crystal & space group & method & average distance from S to its 5 nearest neighbors [angstrom] \\
\hline
Ba2Ag5BiS6 & C2/m & r²SCAN & 2.794 \\
ordered TiNbSe0.5S0.5 & Imma & r2SCAN+D3(BJ) & 2.509 \\
ordered Ta3Te1.5S0.5 & Amm2 & r2SCAN+D3(BJ) & 2.589 \\